| crystal | system | theory | Ge-H distance at the transition state (a bond that the reaction forms) [Å] | scissile Si–H bond length in the transition structure [angstrom] | scissile Si–Ge bond length in the transition structure [angstrom] | lower limit of the transition-state imaginary vibrational frequency [cm⁻¹] |
|---|---|---|---|---|---|---|
| Ge(111), with one H on each top Ge atom | etch step (*Ge)SiHF2 → *GeH + SiF2(g) (SiF2 leaving), 1.25 nm² cell | r²SCAN+rVV10 | 1.89 | 1.71 | 2.44 | 416 |